Calculated properties

transition-state theory on r²SCAN+rVV10 gives the reaction Mg(C5H5)2(g) → MgC5H5* + C5H5* (dissociative adsorption; MgC5H5 goes to the In atom and C5H5 to the P atom) at two top atoms that surface each other across a trough (bare In and bare P) on clean InP(110) (1.47 nm² cell) (remark: this method missed its lab check on barriers; a lower path may exist) a base-10 logarithm of the rate constant (s⁻¹) at 400 °C, with an intermediate as the initial state of 2.3, a base-10 logarithm of the rate constant (s⁻¹) at 550 °C, with an intermediate as the initial state of 4.0 and a base-10 logarithm of the rate constant (s⁻¹) at 700 °C, with an intermediate as the initial state of 5.2.

ωB97M-V//ωB97X-D3(BJ) gives gaseous CH3NCH2CH2CH3 (remark: not checked against measurements) an adiabatic IP (cation undergoes rearrangement) of 5.09 eV.

PBEsol ΔSCF on r²SCAN geometries gives an aluminum substitutional on silicon neighboring a carbon substitutional on oxygen in quartz (silicon dioxide) (P3$_{2}$21) (charge +3, atom: Al with 4 O at 1.67 to 1.94 Å and 1 Si at 2.63 Å, part of the defect) (remark: such values missed their lab check, which had only other elements) an Al 2p binding energy minus that of aluminum substituting for silicon in charge state -1 of 5.21 eV.

r²SCAN+rVV10//rev-vdW-DF2 predicts that the reaction Ru(chd)* + O* → Ru* + cyclo[CH(O)CH2CH2CHCHCH]* on Ru(10-15) (chd: 1,3-cyclohexadiene) (remark: this method puts whole depositions too far uphill) has a ΔE$_{rxn}$ (species adsorbed separately) of 1.45 eV.

transition-state theory on CCSD(T)//PBE0-D3(BJ) gives the gas-phase reaction AlEt2Cl + NH3 → AlEtCl(NH2) + C2H6 (remark: not checked against measurements; the barrier from the reactants' complex may be much higher) a log10 of the reaction frequency per molecule (s⁻¹) in 100 Pa of co-reactant at 200 °C of 0.3, a log10 of the reaction frequency per molecule (s⁻¹) in 100 Pa of co-reactant at 300 °C of 0.7 and a log10 of the reaction frequency per molecule (s⁻¹) in 100 Pa of co-reactant at 400 °C of 0.9.

HSE06 on r²SCAN geometries gives an O atom (bonded to 3 In and 1 Zn at 2.08 to 2.20 Å) in amorphous InZnO_x (In/Zn = 5/1) (pristine structure from quench run 2) (remark: such values missed their lab check; a learned potential made the glass) an oxygen-17 quadrupolar coupling C_Q of 5.42 MHz.

harmonic transition-state theory on r²SCAN+rVV10//rev-vdW-DF2 predicts that the reaction (Cp)* → CHCHCHCHCH* on Si-terminated NbSi2(10-12) (remark: the same calculation in rev-vdW-DF2 missed its lab check on barriers) has a log10 of the rate constant of the forward reaction in s⁻¹ at 200 °C of -0.3, a log10 of the rate constant of the forward reaction in s⁻¹ at 300 °C of 1.9, a log10 of the rate constant of the forward reaction in s⁻¹ at 400 °C of 3.5 and a decadic logarithm of the backward rate coefficient in s⁻¹ at 300 °C of 0.0.

DFT (PBEsol) gives interstitial H in a stack of monoclinic HfO2(001) between TaC(001) electrodes (3.8 Å inside the electrode from interface 2, 7.5×10¹³ per cm²) (remark: one site in one model; not checked against measurements) a defect formation energy, E$_{F}$ set by the metal electrode, μ from the total energy of the H$_{2}$ molecule of 1.54 eV.

LAK on r²SCAN geometries predicts that an In atom (neighbours O at 2.07, 2.10, 2.13, 2.14 and 2.36 Å; nearest metal Ga at 3.13 Å; 4.28 Å from the defect) at an O vacancy (charge +1; the missing O was bonded to 1 In, 1 Ga and 2 Zn; nearest metals Zn at 1.8 Å, In at 2.0 Å, Zn at 2.3 Å, Ga at 2.5 Å and Zn at 3.2 Å) in amorphous In-Ga-Zn oxide (In:Ga:Zn = 1:1:2) (remark: a learned potential made the glass; it may ionize in a larger cell; this form is never the stable one in HSE06) has a s-projected atomic spin population (PAW sphere) of 0.002 electrons, a l = 1 projected spin population in the atom's PAW augmentation sphere of 0.000 electrons and a l = 2 spin population in the atom's PAW augmentation sphere of 0.000 electrons.

r²SCAN + defect scattering theory gives a zirconium antisite on the aluminum site in tetragonal zirconium trialuminide (Al$_{3}$Zr) (I4/mmm) (Al site, Wyckoff position 4d, Al3Zr-type (D0_23)) (remark: not checked against measurements) an isotropic average of the dilute-limit defect resistivity per at.% of 41.6 μΩ cm per at.%, a specific residual resistivity along the a axis (dilute limit) of 32.9 μΩ cm per at.% and a Δρ$_{0}$,c per at.% in the dilute limit of 59.0 μΩ cm per at.%.

HISS gives a magnesium substitutional on silicon in 4H-silicon carbide (at a cubic (k) Si lattice site, total spin moment 1 μB in the -1 charge state and 0 μB in the -2 charge state) (remark: such values missed their lab check) a ΔE$_{rel}$ at q = -1, initial geometry q = -2 of 0.45 eV, a Huang-Rhys parameter for charge state -1, from the relaxed geometry of charge state -2 of 6.3, an effective vibrational energy ħΩ of the charge -1 state along the -1/-2 configuration coordinate of 65 meV, a ΔE$_{rel}$ at q = -2, initial geometry q = -1 of 0.51 eV, a Huang-Rhys parameter for charge state -2, from the relaxed geometry of charge state -1 of 6.7 and an effective vibrational energy ħΩ of the charge -2 state along the -1/-2 configuration coordinate of 71 meV.

PBEsol on HSE06 geometries predicts that Al on Ga's site next to a vacancy of Ga in wurtzite GaN (P63mc) (charge 0, spin 3/2, about Cs symmetry, nucleus: Ga with 4 N at 1.93 to 1.95 Å, 1.93 Å from the atom with the most spin, mean of 2 alike) has a ⁶⁹Ga quadrupolar coupling constant C$_{Q}$ of -7.50 MHz and a ∫(ρ↑ − ρ↓) dV over the atom's Voronoi cell of 0.001 electrons.

PBE0-D3(BJ)//ωB97X-D3(BJ) gives gaseous Sb(OEt)3 (name: triethoxoantimony) (remark: not checked against measurements) a vertical ionisation energy (VIE) of 9.06 eV, an adiabatic IP (cation undergoes rearrangement) of 8.22 eV, an AEA of 0.32 eV and a vertical detachment energy of the anion of 2.12 eV.

HSE06 hybrid DFT gives a Ga dangling bond (backed by three N) with Si in place of the Ga near the interface of SiO2 on the polar faces of Al0.25Ga0.75N (0.6 Å into the Al0.25Ga0.75N from interface 1, the metal face, (0001), of Al0.25Ga0.75N against SiO2) (remark: one site in one model; its depth differs with its charge; this method missed its lab check) a (+2/+1) charge transition level above the VBM of Al$_{0.25}$Ga$_{0.75}$N of 2.27 eV.

LC-ωPBE-D3(BJ)/SMD//B3LYP-D4 gives Si-Si oxidation in Si(SiH$_{3}$)$_{2}$(OH)-SiH$_{3}$ (Si cluster model) by aqueous H$_{2}$O$_{2}$ + NH$_{3}$ (3 more explicit waters, c(etchant) = 1 mol/L, etchant preassembled, oxidation in multiple steps) (remark: this method missed its lab check; the change with temperature is unreliable) a base-10 logarithm of the per-bond Eyring rate in s⁻¹ at 80 °C and a pre-associated etchant concentration of 1 mol L⁻¹ of 0.7.

r²SCAN+rVV10 predicts that one Na atom on free-standing graphene with a 21.8° tilt boundary of pentagons and heptagons (where it lands) (remark: the spin state depends on the k-mesh) has an atomic moment of sodium by Hirshfeld analysis of 0.00 μB and a net magnetic moment (spin) of 0.62 μB.

ωB97M-V/SMD//B3LYP-D4 gives aqueous-phase Si(OSiH$_{3}$)$_{3}$-CH$_{3}$ (reactant, before attack at the bond written as a dash) a Si–C(leaving group) Wiberg bond index of 0.82, an intrinsic atomic orbital partial charge on the central silicon atom of 1.84 e, a partial charge on the leaving carbon from intrinsic atomic orbital analysis of -0.93 e, an E$_{HOMO}$ of -10.901 eV and a LUMO energy level (E$_{LUMO}$, potentially a diffuse state) of 0.839 eV.

r²SCAN with half a core hole gives an O atom (neighbours Ga at 1.87 Å (which has 5 O), Ga at 1.89 Å (5 O), In at 2.07 Å (5 O); 3.64 Å from the defect) at an O vacancy (charge +2; the missing O was bonded to 3 In; nearest metals In at 1.9 Å, In at 2.3 Å, In at 2.4 Å, In at 3.1 Å and Ga at 3.2 Å) in amorphous InGaO_x (In/Ga = 1/1) (1 eV broadening applied, energy calibrant: measured ZnO peak) (remark: not checked against measurements; a learned potential made the glass) an oxygen K-edge photoabsorption cross section at peak 1 of 3 of 0.89 Mb, a cross section at the 2nd of 3 maxima in the O K-edge NEXAFS of 0.84 Mb and a σ$_{abs}$ at the 3rd of 3 O K-edge peaks of 0.84 Mb.

TASK gives oxygen vacancy (V_O) close to the interface between amorphous Al$_{2}$O$_{3}$ and amorphous SiO$_{2}$ (5.4 Å from interface 2 in a-Al$_{2}$O$_{3}$, coordinated by 2 Al) (remark: one site in one model; a nearby site is lower; a lower state of another sort isn't counted; includes a wider rearrangement of the stack; not converged with the cell's size; a lower structure may be missing; the same calculation in HSE06 missed its lab check) an effective correlation energy U_eff at charge state +1 of -1.19 eV.

DD-RSH-CAM gives an interstitial tantalum atom in zincblende cadmium sulphide (F$\bar{4}$3m) (remark: a lower state may be missing; spin-orbit coupling matters here, and is left out; less sure for a partly filled d or f shell; an unsure finite-size correction; this method missed its lab check) an ε(5+/4+) − E$_{v}$ of 0.66 eV and an E$_{c}$ − ε(5+/4+) of 2.02 eV.

rev-vdW-DF2 predicts that hexagonal Rh$_{5}$B$_{4}$ (P6$_{3}$/mmc) (remark: has imaginary modes) has a minimum B-B distance of 2.197 Å, a shortest B-Rh interatomic distance of 2.072 Å and a minimum Rh-Rh distance of 2.721 Å.

r2SCAN meta-GGA gives a Zn atom (bonded to 4 O; to 3 O without the defect; 2.39 Å from the defect) at interstitial H (charge +1; as a hydroxyl; nearest metals Zn at 2.4 Å, In at 2.4 Å, Zn at 2.6 Å, Ga at 2.7 Å and Zn at 2.9 Å) in amorphous oxide with a metal composition of In:Ga:Zn = 2:2:1 (remark: such values missed their lab check; a learned potential made the glass) a C_Q (e²qQ/h) of ⁶⁷Zn of 23.0 MHz and an electric-field-gradient (EFG) asymmetry η of 0.49.

rev-vdW-DF2 predicts that CH$_{3}$C(O)O/Co(0001) has a net charge of the adsorbed species by Bader analysis of -0.62 e, an adsorbate-induced work function change, one adsorbate per 0.85 nm² of -0.65 eV and a harmonic ν$_{max}$ of the adsorbate of 3071 cm⁻¹.

HSE06 ΔSCF on r²SCAN geometries gives an O atom (of a hydroxyl; neighbours Ga at 1.96 Å (which has 5 O), Ga at 1.99 Å (5 O); H at 0.982 Å; 0.98 Å from the defect) at interstitial H (charge -1; as a hydroxyl; nearest metals Ga at 2.6 Å, Zn at 2.6 Å, Ga at 2.7 Å, Zn at 2.7 Å and In at 3.0 Å) in amorphous InGaZnO4 (cooled at 270 K/ps) (remark: a learned potential made the glass; it may ionize in a larger cell; metals trap two of the electrons, and in HSE06 such forms are almost never as stable as charge +1; includes a lasting rearrangement of the glass; without the cell's charged background, about 0.2 eV higher per unit of positive charge) an O 1s binding energy relative to the average for oxygen in the defect-free film of 0.92 eV.

RPBE//r²SCAN+rVV10 predicts that the reaction NMe3 → C3H8N* + H* (by C-H scission, on the surface's metal atoms; NMe3 = trimethylamine) on pristine (100) surface of TiN (1.16 nm² of surface per supercell) (remark: r2SCAN+rVV10 missed its lab check on barriers) has an activation barrier from the adsorbed state of 2.08 eV and an energy of the transition state with respect to the separated reactants of 2.16 eV.

PBEsol (partly with r²SCAN force constants) + T-matrix gives an interstitial hydrogen atom in gallium(III) arsenide (GaAs) (net charge +1 e) (remark: not checked against measurements; the defect's scattering is probably a little low; a weak resonance can come from the cell's size; from a small supercell, whose images affect the defect strongly; rough, as an atom is too loosely held to be harmonic) a phonon frequency at the scattering resonance of 1.4 THz.

transition-state theory on ωB97M-V//PBE0-D3(BJ) gives the gas-phase reaction SnF4 + H2S → SnF3(SH) + HF (remark: not checked against measurements; the barrier from the reactants' complex may be much higher) a log10 of the reaction frequency per molecule (s⁻¹) in 100 Pa of co-reactant at 200 °C of 1.5, a log10 of the reaction frequency per molecule (s⁻¹) in 100 Pa of co-reactant at 300 °C of 1.7 and a log10 of the reaction frequency per molecule (s⁻¹) in 100 Pa of co-reactant at 400 °C of 1.9.

r²SCAN on HSE06 geometries predicts that a gallium–phosphorus divacancy in gallium(III) phosphide (GaP) (charge +1, spin 1/2, about Cs symmetry, nucleus: Ga with 4 P at 2.35 to 2.38 Å, 2.35 Å from the atom with the most spin) has a ∫(ρ↑ − ρ↓) dV over the atom's Voronoi cell of 0.003 electrons.

r²SCAN+rVV10 gives the reaction Zn* + CH3COOH(g) → Zn(CH3COO)* + H* (on O) at a top Zn atom (originally bonded to 3 O) on clean w-ZnO(10$\bar{1}$0) (periodic surface cell, 1.34 nm² in area) (remark: not checked against measurements) a ligand uptake energy (negative = exothermic) of -2.38 eV.

rev-vdW-DF2 predicts that Ge substitutional at the Mo site of freestanding single-layer 2H-MoSe$_{2}$ (remark: a lower bound, as the guest's own compounds aren't counted; not checked against measurements) has an E$_{form}$ of the neutral defect, Mo-rich, Ge reference: diamond-structure bulk of 4.28 eV and an E$_{form}$ of the neutral defect, Se-rich, Ge reference: diamond-structure bulk of 2.44 eV.

r²SCAN+rVV10 gives a substitutional N atom occupying the O site at the (11$\bar{2}$0) wall between 180° domains in R3c LiNbO$_{3}$ (Y-type wall, q = -1, defect at (0.25, 0.625, 0.875) in the rhombohedral cell of the paraelectric parent, 82 Å² of wall per defect) (remark: not checked against measurements; uncorrected for its images' field, which can attract the wall) a ΔE‡ of the domain-wall step through the defect, easier direction of 0.099 eV, an energy barrier for the domain wall to step through the defect in the harder direction of 0.221 eV, an overall migration barrier of the domain wall past the defect in the easier direction of 0.399 eV and an overall barrier to wall passage through the defect, higher-barrier direction of 0.431 eV.

r2SCAN meta-GGA gives a silicon substitutional on hafnium neighboring an interstitial fluorine atom in monoclinic hafnia (charge -1, C1 symmetry, local vibrational mode: the 4th highest of 4) (remark: its lab check passed, but had no case like this) a harmonic frequency of 911 cm⁻¹, a harmonic vibrational frequency with silicon-30 substituted for the defect's silicon-28 atom of 906 cm⁻¹ and a harmonic vibrational frequency with ¹⁸O substituted for ¹⁶O at an O site 1.63 Å from the defect Si atom of 878 cm⁻¹.